DFT results

wurtzite AlN [P63mc], vacancy of Al next to a vacancy of N, charge +1, spin 1/2, about C1 symmetry, nucleus: Al with 4 N at 1.86 to 1.89 Å, 1.86 Å from the atom with the most spin
functional: PBEsol on HSE06 geometries
²⁷Al C$_Q$: -3.35 MHz
net spin within the atom's Voronoi cell: 0.003 electrons